Computed values

crystal	symmetry	case	theory	remark	result
La4Se7S	P1	-	an optimally tuned hybrid with spin-orbit coupling	-	theoretical band gap 0.8 eV
CaFe2Si2	I4/mmm	-	r²SCAN	-	chroma √(a*² + b*²) 5; lightness index L* 76; a* value -1; CIE 1976 colour parameter b* 4.3; lowest of the three principal plasma energies 1.64 eV; ratio of the second-largest to the largest principal plasma energy 0.96
Y2Ga3	Cmcm	-	r²SCAN	-	atomic volume 22 Å³ per atom
Zr3ON	C2/m	no spin	r²SCAN+rVV10	-	theoretical band gap 0.0 eV
Ag2InBSe4	I-4	-	r²SCAN+rVV10	-	ΔH_f -0.3 eV/atom
MgZr(BO3)2	R-3	-	r²SCAN	with a line 79% as strong at 1240 cm⁻¹	Raman shift of the strongest line above 50 cm⁻¹ 483 cm^-1
CuCrO4	P-1	-	Boltzmann equation in r²SCAN+U	without scattering by spins	κ_lat anisotropy ratio (max/min) at room temperature from BTE calculations using r2SCAN with a Hubbard U correction 3.77; lowest directional κ_L at room temperature (r2SCAN+U, phonon BTE) 1.79 W/(m K); Tr(κ_ph)/3 at room temperature from the phonon Boltzmann equation at the r2SCAN+U level 4.50 W/(m K)
β-MoB	Cmcm	-	r²SCAN, from the Fermi surface	-	directionally averaged Drude plasma energy 6.87 eV
Hf2(CN2)N2	P-3m1	-	r²SCAN	-	largest principal value of the r2SCAN BTE lattice thermal conductivity tensor at room temperature 3.76 W/(m K)
Ti3Al3C(111) surface	Fd-3m	-	r²SCAN	-	E_surf 1.6 J m⁻²
LiCo(PO4)(OH)	P-1	-	r²SCAN+U	-	magnetic moment per atom 0.0 μB/atom
TlCu4S3(103) surface	P4/mmm	-	r²SCAN	perhaps lowered by a distortion	E_surf 0.2 J m⁻²